[HSE] AuCaAs in P-6m2, (11-20) slab, d_slab = 15.2 Å (remark: doubtful: it includes the strain energy of another functional's geometry): surface energy = 0.8 J/m²
[GGA-PBEsol] FeGa3 in P42/mnm, Rh substituting for Ga (2-fold site), 1 in 24: substitution energy = 1.5 eV
[r²SCAN] Ga13Mg3 in Amm2, Zn_{Ga} defect (site 3 of 7), on 1 of 26 sublattice sites: substitution energy = 0.0 eV
[HSEsol] MAX-phase GaTi2C, (10-10) slab, d_slab = 13.2 Å: density of states within about 0.2 eV of the Fermi level = 0.359 states/eV per atom
[DFT-LDA] Ag5IrCa6 in C2/m, Pd_{Ag} defect (next to 8 Ca), on 1 of 15 sublattice sites (remark: doubtful: it includes the strain energy of another functional's geometry): substitution energy = -0.9 eV
[HSE] Zn3SSe2 in Cm: calculated widest gap near the Fermi level = 2.529 eV, calculated gap between filled and empty levels = 2.529 eV
[GGA-PBEsol] Ga3N2P in C2, (100) slab, d_slab = 15.2 Å: surface energy = 1.0 J/m²
[MS2] Mg2PdIn in P4/mmm: density of states within about 0.4 eV of the Fermi level = 0.332 states/eV per atom
[rVV10] TiSnSe2Te2 in P2/m, sheet, 2 layers: work function = 5.4 eV
[PBEsol+SOC] IrBaNaH6 in F-43m, Ni_{Ir} defect, on 1 of 4 sublattice sites (remark: doubtful: the moment doesn't fit the electron count, so bands are partly filled on this k-mesh): net spin moment of the cell = 0.847 μB, largest spin moment on one atom = 0.256 μB, largest orbital moment on one atom, in size = 0.013 μB
[HISS] Sn4Rh in I4_1/acd, (001) slab, d_slab = 11.6 Å: calculated band gap = 0.0 eV
[HSE] PbKP in P6_3mc, (11-20) slab, d_slab = 4.1 Å: ionization potential = 3.4 eV